First-principles data

Calculations on orthorhombic Cd₄SeTe₃ (Pmm2, no. 25) with strained cells' levels (r2SCAN, without spin-orbit coupling) yield an electron deformation potential of 4.6 eV. Calculations on rhombohedral Al₄C₃ with strained cells' levels (r2SCAN, without spin-orbit coupling) yield an electron deformation potential of 4.2 eV. With strained cells' levels (r2SCAN, without spin-orbit coupling), we obtain for hexagonal PSr (P-62m, no. 189) an electron deformation potential of 3.8 eV. With strained cells' levels (r2SCAN, without spin-orbit coupling), we obtain for orthorhombic BaCuS₃Y (Cmcm, no. 63) an electron deformation potential of 1.9 eV. Calculations on In7GaP8 (F-43m) with strained cells' levels (r2SCAN, without spin-orbit coupling) yield an electron deformation potential of 5.7 eV. Calculations on orthorhombic Ag₂GeO₃ (P2₁2₁2₁, no. 19) with strained cells' levels (r2SCAN, without spin-orbit coupling) yield an electron deformation potential of 4.2 eV. With strained cells' levels (r2SCAN, without spin-orbit coupling), we obtain for AgMgGaTe3 (Cm) an electron deformation potential of 3.4 eV. Calculations on orthorhombic AgInSeTe (I2₁2₁2₁, no. 24) (temperature: 600, bands: hse06, carriers: electrons, doping: 19) with strained cells' levels (r2SCAN, without spin-orbit coupling) yield an electron deformation potential of 4.5 eV. Calculations on tetragonal GeMgP₂ (I-42d, no. 122) with strained cells' levels (r2SCAN, without spin-orbit coupling) yield an electron deformation potential of 2.3 eV. With strained cells' levels (r2SCAN, without spin-orbit coupling), we obtain for orthorhombic CdN₂Si (Pna2₁, no. 33) an electron deformation potential of 4.4 eV. Calculations on chalcopyrite P₂SnZn (temperature: 600, bands: hse06, carriers: electrons, doping: 19) with strained cells' levels (r2SCAN, without spin-orbit coupling) yield an electron deformation potential of 6.4 eV. With strained cells' levels (r2SCAN, without spin-orbit coupling), we obtain for Cs2CdSnTe4 (I-42m) an electron deformation potential of 1.0 eV. With strained cells' levels (r2SCAN, without spin-orbit coupling), we obtain for stillwellite-type AsBBaO₅ an electron deformation potential of 2.7 eV. Calculations on monoclinic Bi₂OSe₂ (C2/m, no. 12) (temperature: 600, bands: hse06, carriers: electrons, doping: 19) with strained cells' levels (r2SCAN, without spin-orbit coupling) yield an electron deformation potential of 2.4 eV. Calculations on sulvanite-type Cu₃Se₄Ta with strained cells' levels (r2SCAN, without spin-orbit coupling) yield an electron deformation potential of 2.3 eV. Calculations on CuGa2AsTe2 (I-4m2) with strained cells' levels (r2SCAN, without spin-orbit coupling) yield an electron deformation potential of 6.9 eV. Calculations on alpha-GeSe (Pnma, no. 62) with strained cells' levels (r2SCAN, without spin-orbit coupling) yield an electron deformation potential of 5.0 eV. Calculations on rhombohedral Mg₄Se₅Zn (R3m, no. 160) with strained cells' levels (r2SCAN, without spin-orbit coupling) yield an electron deformation potential of 3.1 eV. With strained cells' levels (r2SCAN, without spin-orbit coupling), we obtain for trigonal AgGa₂NaO₄ (P-3m1, no. 164) (temperature: 900, bands: hse06, carriers: electrons, doping: 19) an electron deformation potential of 5.4 eV. Calculations on cubic IrSbTe (P2₁3, no. 198) with strained cells' levels (r2SCAN, without spin-orbit coupling) yield an electron deformation potential of 1.2 eV. Calculations on cubic AsGa₄Sb₃ (P-43m, no. 215) with strained cells' levels (r2SCAN, without spin-orbit coupling) yield an electron deformation potential of 7.1 eV. Calculations on GaSb-I with strained cells' levels (r2SCAN, without spin-orbit coupling) yield an electron deformation potential of 8.7 eV. With strained cells' levels (r2SCAN, without spin-orbit coupling), we obtain for monoclinic Cs₂S₇Sb₄ (C2/c, no. 15) an electron deformation potential of 3.1 eV. Calculations on α-As₂Te₃ (C2/m, no. 12) with strained cells' levels (r2SCAN, without spin-orbit coupling) yield an electron deformation potential of 3.2 eV. With strained cells' levels (r2SCAN, without spin-orbit coupling), we obtain for tetragonal O₄VY (I4₁/amd, no. 141) (temperature: 900, bands: hse06, carriers: electrons, doping: 19) an electron deformation potential of 1.0 eV. Calculations on cubic C₃Sc₄ (I-43d, no. 220) (temperature: 900, bands: hse06, carriers: electrons, doping: 19) with strained cells' levels (r2SCAN, without spin-orbit coupling) yield an electron deformation potential of 3.7 eV. Calculations on rhombohedral In₂Mg₃Se₆ (R-3m, no. 166) (temperature: 900, bands: hse06, carriers: electrons, doping: 19) with strained cells' levels (r2SCAN, without spin-orbit coupling) yield an electron deformation potential of 3.2 eV. Calculations on orthorhombic Cu₂S₃Si (Cmc2₁, no. 36) with strained cells' levels (r2SCAN, without spin-orbit coupling) yield an electron deformation potential of 3.2 eV. Calculations on orthorhombic InScSe₃ (Cmc2₁, no. 36) with strained cells' levels (r2SCAN, without spin-orbit coupling) yield an electron deformation potential of 1.6 eV. Calculations on chalcopyrite As₂CdSi with strained cells' levels (r2SCAN, without spin-orbit coupling) yield an electron deformation potential of 4.9 eV. With strained cells' levels (r2SCAN, without spin-orbit coupling), we obtain for chalcopyrite GeP₂Zn an electron deformation potential of 2.8 eV. With strained cells' levels (r2SCAN, without spin-orbit coupling), we obtain for tetragonal Al₂O₆Sr₃ (I4/mmm, no. 139) an electron deformation potential of 1.8 eV.